Hf3Al4C6 in R-3m / DFT (r2SCAN) / electrons per atom (filled shells, Hf 5d): 2.7 / electrons per atom (filled shells, Al 3p): 1.5 / electrons per atom (filled shells, C 2p): 3.7 / band centre from the Fermi level (filled shells, C 2p): -2.87 eV
cubic LiMg2Rh in Fm-3m / DFT (r2SCAN) / electrons per atom (filled shells, Rh 4d): 9.1 / band centre from the Fermi level (filled shells, Rh 4d): -1.95 eV
elpasolite Cs2KCeF6 / r2SCAN+U / electrons per atom (filled shells, Ce 4f): 1.2 / band centre from the valence band top (filled shells, Ce 4f): -0.55 eV / electrons per atom (filled shells, F 2p): 5.6 / band centre from the valence band top (filled shells, F 2p): -5.44 eV
ScAl8 in I4/mmm / DFT (r2SCAN) / electrons per atom (filled shells, Sc 3d): 2.1 / band centre from the Fermi level (filled shells, Sc 3d): -2.10 eV / electrons per atom (filled shells, Al 3p): 2.1 / band centre from the Fermi level (filled shells, Al 3p): -4.22 eV
orthorhombic YPdGe2 in Cmcm / DFT (r2SCAN) / electrons per atom (filled shells, Ge 4p): 2.9 / band centre from the Fermi level (filled shells, Ge 4p): -3.51 eV
tetragonal Ti2PtIn in P4/mmm / DFT (r2SCAN) / electrons per atom (filled shells, In 5p): 2.6 / band centre from the Fermi level (filled shells, In 5p): -3.18 eV
monoclinic BaAuN in C2/m / r2SCAN+rVV10 / electrons per atom (filled shells, Ba 5p): 6.0 / band centre from the Fermi level (filled shells, Ba 5p): -13.90 eV / electrons per atom (filled shells, Au 5d): 9.8 / band centre from the Fermi level (filled shells, Au 5d): -4.42 eV / electrons per atom (filled shells, N 2p): 3.6 / band centre from the Fermi level (filled shells, N 2p): -5.75 eV
tetragonal Tl5LaBr8 in I-4 / r2SCAN+rVV10 / electrons per atom (filled shells, Br 4p): 5.4 / band centre from the valence band top (filled shells, Br 4p): -1.79 eV
monoclinic TlIn5Se7 in P2_1/m / r2SCAN+rVV10 / electrons per atom (filled shells, Tl 6s): 1.9 / band centre from the valence band top (filled shells, Tl 6s): -4.56 eV / electrons per atom (filled shells, Tl 6p): 1.0 / electrons per atom (filled shells, In 5s): 1.0 / band centre from the valence band top (filled shells, In 5s): -5.77 eV / electrons per atom (filled shells, In 5p): 1.6
monoclinic BaB2Br8 in C2/c / r2SCAN+rVV10 / electrons per atom (filled shells, Ba 5p): 6.0 / band centre from the valence band top (filled shells, Ba 5p): -11.84 eV / electrons per atom (filled shells, B 2p): 2.2 / electrons per atom (filled shells, Br 4p): 5.3 / band centre from the valence band top (filled shells, Br 4p): -1.79 eV
C17H17NO2S in P21 / r2SCAN+rVV10 / electrons per atom (filled shells, N 2p): 3.8 / band centre from the valence band top (filled shells, N 2p): -5.97 eV / electrons per atom (filled shells, S 3p): 4.0 / band centre from the valence band top (filled shells, S 3p): -2.30 eV
monoclinic BaP3NO11 in P2_1/c / DFT (r2SCAN) / electrons per atom (filled shells, Ba 5p): 6.0 / band centre from the valence band top (filled shells, Ba 5p): -9.52 eV / electrons per atom (filled shells, P 3p): 1.2 / band centre from the valence band top (filled shells, P 3p): -5.36 eV / electrons per atom (filled shells, N 2p): 2.1 / band centre from the valence band top (filled shells, N 2p): -8.84 eV
monoclinic GeO2 in Cc / DFT (r2SCAN) / electrons per atom (filled shells, Ge 4s): 0.5 / band centre from the valence band top (filled shells, Ge 4s): -7.22 eV / electrons per atom (filled shells, Ge 4p): 0.9 / band centre from the valence band top (filled shells, Ge 4p): -3.71 eV / electrons per atom (filled shells, O 2p): 5.0 / band centre from the valence band top (filled shells, O 2p): -1.87 eV
tetragonal NaP7 in I4_1/acd / DFT (r2SCAN) / electrons per atom (filled shells, P 3p): 3.4 / band centre from the valence band top (filled shells, P 3p): -3.65 eV
TlAg6O8(NO3) in Fmm2 / DFT (r2SCAN) / electrons per atom (filled shells, N 2p): 1.8 / band centre from the Fermi level (filled shells, N 2p): -9.56 eV / electrons per atom (filled shells, O 2p): 4.8 / band centre from the Fermi level (filled shells, O 2p): -4.01 eV
orthorhombic Ca3WO5Cl2 in Pnma / DFT (r2SCAN) / electrons per atom (filled shells, W 5d): 3.1 / band centre from the valence band top (filled shells, W 5d): -3.98 eV / electrons per atom (filled shells, O 2p): 5.0 / band centre from the valence band top (filled shells, O 2p): -2.09 eV / electrons per atom (filled shells, Cl 3p): 5.7 / band centre from the valence band top (filled shells, Cl 3p): -1.53 eV
Sr2TiPt4Ge3 in P-4m2 / DFT (r2SCAN) / electrons per atom (filled shells, Ge 4p): 3.1 / band centre from the Fermi level (filled shells, Ge 4p): -3.61 eV
rock-salt MgSe / DFT (r2SCAN) / electrons per atom (filled shells, Se 4p): 5.4 / band centre from the valence band top (filled shells, Se 4p): -2.09 eV
LaHBrCl in R3m / r2SCAN+rVV10 / electrons per atom (filled shells, La 5d): 1.8 / electrons per atom (filled shells, La 4f): 0.2 / band centre from the valence band top (filled shells, La 4f): -0.82 eV / electrons per atom (filled shells, H 1s): 1.1 / band centre from the valence band top (filled shells, H 1s): -0.87 eV / electrons per atom (filled shells, Br 4p): 5.3
GaRh5S8 in F-43m / DFT (r2SCAN) / electrons per atom (filled shells, Ga 4s): 1.0 / band centre from the Fermi level (filled shells, Ga 4s): -8.36 eV / electrons per atom (filled shells, Ga 4p): 1.7 / electrons per atom (filled shells, Rh 4d): 7.9 / band centre from the Fermi level (filled shells, Rh 4d): -2.96 eV / electrons per atom (filled shells, S 3p): 4.4
tetragonal MgPt9In2 in P4/mmm / DFT (r2SCAN) / electrons per atom (filled shells, Pt 5d): 9.0 / band centre from the Fermi level (filled shells, Pt 5d): -3.18 eV / electrons per atom (filled shells, In 5s): 1.2 / band centre from the Fermi level (filled shells, In 5s): -6.35 eV / electrons per atom (filled shells, In 5p): 2.1 / band centre from the Fermi level (filled shells, In 5p): -4.74 eV
hexagonal NbVGaC in P6_3mc / DFT (r2SCAN) / electrons per atom (filled shells, Ga 4p): 2.2 / band centre from the Fermi level (filled shells, Ga 4p): -3.17 eV / electrons per atom (filled shells, C 2p): 3.2 / band centre from the Fermi level (filled shells, C 2p): -4.64 eV
LaNiRhSnAs in P4/nmm / DFT (r2SCAN) / electrons per atom (filled shells, As 4s): 1.5 / band centre from the Fermi level (filled shells, As 4s): -11.62 eV / electrons per atom (filled shells, As 4p): 3.7 / band centre from the Fermi level (filled shells, As 4p): -3.96 eV
monoclinic C42H22N8O2 in C2 / r2SCAN+rVV10 / electrons per atom (filled shells, C 2p): 2.6 / band centre from the valence band top (filled shells, C 2p): -5.63 eV / electrons per atom (filled shells, H 1s): 0.6 / band centre from the valence band top (filled shells, H 1s): -6.24 eV / electrons per atom (filled shells, O 2p): 4.6 / band centre from the valence band top (filled shells, O 2p): -5.13 eV